Simulation summary

EAM (force field) run on CuAl3 [R-3m], +1.5% biaxial strain in the (11-20) plane, other dimensions held finished: strain-induced change in total energy = 5.711 meV atom⁻¹, average of the two in-plane principal stresses (tension taken as positive) = 4.158 GPa
MACE-MPA-0+D3(BJ) (machine-learned potential) run on monoclinic PtHfS4 [P2/m, #10], +1.6% axial strain in the [001] direction finished: strain-induced change in total energy = 1.274 meV atom⁻¹, longitudinal stress in uniaxial tension (+) or compression (−) = 1.260 GPa
MACE-MPA-0 (machine-learned potential) run on WMoAl10 [P312], -1% uniaxial strain along [11-20] finished: strain-induced change in total energy = 0.951 meV atom⁻¹, longitudinal stress in uniaxial tension (+) or compression (−) = -2.008 GPa
DFT (r2SCAN) run on tetragonal HfGeO4 (hafnium germanate) [I41/a, #88], +2.25% axial strain in the [110] direction finished: strain-induced change in total energy = 4.821 meV atom⁻¹, longitudinal stress in uniaxial tension (+) or compression (−) = 6.629 GPa
MEAM (force field) run on rhombohedral FePd (iron palladium) [R-3m, #166], (10-10) plane strained biaxially by -1% finished: strain-induced change in total energy = 1.991 meV atom⁻¹, average of the two in-plane principal stresses (tension taken as positive) = -2.368 GPa
SevenNet-0 (machine-learned potential) run on rhombohedral Cu3K3As2 [R-3m, #166], (0001) plane strained biaxially by -1.5% finished: strain-induced change in total energy = 1.248 meV atom⁻¹, average of the two in-plane principal stresses (tension taken as positive) = -0.538 GPa
PET-OMAD-S (machine-learned potential) run on monoclinic ordered IrPtGe0.5Si1.5 [Pm, #6], +3% [100] uniaxial strain, lateral dimensions fixed finished: strain-induced change in total energy = 13.69 meV atom⁻¹, longitudinal stress in uniaxial tension (+) or compression (−) = 9.374 GPa
PET-OMAD-S (machine-learned potential) run on β-silicon nitride, shear strain of +2.25% between the [0001] and [11-20] directions finished: strain-induced change in total energy = 1.450 meV atom⁻¹, stress in shear = 2.079 GPa
PET-MAD-S 1.6 (machine-learned potential) run on Mg2Zn2SSe3 [P3m1], +1% biaxial strain in the (0001) plane, other dimensions held finished: strain-induced change in total energy = 1.896 meV atom⁻¹, average of the two in-plane principal stresses (tension taken as positive) = 1.259 GPa
DFT (PBE) run on monoclinic NbLaBa2O6 [C2/m, #12], (100) plane strained biaxially by +1% finished: strain-induced change in total energy = 2.286 meV atom⁻¹, average of the two in-plane principal stresses (tension taken as positive) = 2.374 GPa
PET-OMAD-S+D3(BJ) (machine-learned potential) run on tetragonal NbAlPb2O6 [P4/mmm, #123], (001) plane strained biaxially by +1% finished: strain-induced change in total energy = 2.624 meV atom⁻¹, average of the two in-plane principal stresses (tension taken as positive) = 3.450 GPa
EAM (force field) run on cubic W2Zr [Fd-3m, #227], (001) plane strained biaxially by -2.4% finished: strain-induced change in total energy = 25.75 meV atom⁻¹, average of the two in-plane principal stresses (tension taken as positive) = -9.554 GPa